First-principles data

formula, symmetry, case, functional, remark, result, measured
Ag3C4LiMg2O12, P1, -, PBEsol, -, conduction-band effective mass 0.72 mₑ, -
AlGaN3Y, Cm, -, PBEsol, -, conduction-band effective mass 0.23 mₑ, -
Fe2O9Se3, P6_3/m, "neutral H at an interstitial site, 28-atom cell", PBEsol, not the ground state, displacement d_max of the most displaced host atom 0.315 angstrom, -
CrPSe4, C2/m, -, HSE06, -, magnetization M 0.50 μB/atom, -
Ti4CN3, Pm-3m, -, r2SCAN+rVV10, -, atomic volume 9.6 Å³ per atom, -
HgMg2O4Zn, Amm2, -, r2SCAN+rVV10, -, calculated electronic band gap 1.00 eV, -
fluorite-type CoSi2 (111) surface, Fm-3m, 9.2 Å film, r2SCAN+rVV10, -, calculated electronic band gap 0.00 eV, -
AlGa2Sb3, P3m1, "neutral vacancy on the Ga sublattice (site 2 of 2), 24-atom cell, from the pure elements", PBEsol, doubtful, ΔEf 1.92 eV, -
ScAlO3, R32, -, PBE, -, a 5.105 angstrom; cell parameter along the c axis 13.70 angstrom, -
chalcopyrite As2CdGe, I-42d, "Ga on the Ge site, 1 in 8", r2SCAN+rVV10, doubtful: it includes the strain energy of another functional's geometry, energy of substitution -0.09 eV, -
BiNaO2, C2/c, -, PBE, -, mean interatomic distance between bismuth and its 4 nearest neighbouring atoms 2.265 angstrom, -
wurtzite HgSe (11-20) surface, -, 6.5 Å film, PBEsol, -, ionization energy 5.53 eV, HgSe (F-43m): ionisation energy = 5.8 eV (photoelectric threshold)